First-principles data

## rhombohedral HfN4Ti3 in R-3m, neutral Ti vacancy defect (Vac(Ti)) (site 2 of 2), 32-atom supercell, referenced to the pure elements
PET-OMAD-S (machine-learned potential) results
ΔEf: 3.75 eV

## rhombohedral CSc2Se in R3m
PBE0 results
calculated lowest direct band-gap energy E_dir: 2.188 eV